Simulation summary

## BiAsSe₃ (R3m), two-dimensional crystal, 2-layer slab
vdW-DF-C09 results
calculated band-gap energy: 0.44 eV

## TaW₃S₅Te₃ (Pm), neutral tellurium vacancy (V_Te) (site 1 of 3), supercell of 24 atoms
r²SCAN+rVV10 results
electronic density of states near the Fermi level (within about 0.4 eV): 0.372 states/eV per atom

## Cd₄Hg₃S₆Se (R3m), neutral sulfur vacancy (V_S) (site 6 of 6), relative to the pure elements, supercell of 42 atoms
r²SCAN results
formation energy: 2.08 eV

## InSb2Te4, sheet
r²SCAN results
cell length a: 4.307 Å
geometric thickness (center to center of the outermost atoms): 11.04 Å

## ordered Ta₀.₅Nb₀.₅Au₂ (Cmmm)
BEEF-vdW results
electronic density of states near the Fermi level (within about 0.4 eV): 0.387 states/eV per atom
NbAu₂–TaAu₂ mixing energy (P6/mmm endmembers as reference): -2.793 meV/atom

## CsHBr₂ (I4/mcm)
WC results
elastic tensor component C44: 5.51 GPa
max. Γ phonon freq. (computed cell): 1133 cm^-1
Poisson's ratio (Hill): 0.297
polycrystalline P-wave velocity: 2.306 km/s
aggregate shear-wave velocity V_S: 1.239 km/s
Debye characteristic temperature from elastic data: 128.1 K

## SrNi₄O₈ (R-3m), hafnium on the nickel site (Hf_Ni) (site 1 of 2), 1 of 8 replaced
PBEsol results
electronic density of states near the Fermi level (within about 0.4 eV): 0.486 states/eV per atom
spin polarization near E_F: 45.21 %
total spin magnetic moment of the cell: 3.916 μB
largest atomic spin magnetic moment: 0.731 μB

## (110) WTiO₄ surface (I4₁md), 9.5 Å thick layer
r²SCAN results
avg. NN distance r_NN: 1.889 Å
height difference between the highest and lowest nuclei in the film: 9.408 Å
minimum nearest-neighbour distance: 1.821 Å

## (001) MoCoGe surface (Pnma), 3.5 Å thick layer
r²SCAN+rVV10 results
remark: doubtful
electronic density of states near the Fermi level (within about 0.2 eV): 0.676 states/eV per atom

## Pb₂AlNbO₆ (Fm-3m)
DD-RSH-CAM results
calculated largest gap near E_F: 4.146 eV
calculated highest occupied to lowest unoccupied eigenvalue gap: 4.146 eV

## Ti₃TaCo₈ (R3m), neutral cobalt vacancy (V_Co) (site 1 of 4), relative to the pure elements, supercell of 36 atoms
PET-OMat-S (machine-learned potential) results
formation energy: 1.66 eV

## Hf8C5N3 (R-3m)
r²SCAN results
cell length a: 6.506 Å
c-axis length: 15.93 Å

## ScNbGe (I4/mmm), neutral germanium-on-scandium antisite (Ge_Sc), supercell of 30 atoms
HSE06 results
electronic density of states near the Fermi level (within about 0.4 eV): 0.555 states/eV per atom

## (10-10) TlNO₂ surface (P3₁21), 6.4 Å thick layer
MACE-MPA-0 (machine-learned potential) results
specific surface energy: 0.07 J m-2

## Y3Au2Ga (P4/mmm), (110) surface, 10.0 Å film
PBEsol results
electron work function: 3.50 eV

## Fe₆B₂Si (Immm), cobalt on the iron site (Co_Fe) (10-fold site), 1 of 24 replaced
r²SCAN results
ΔE_sub: -0.06 eV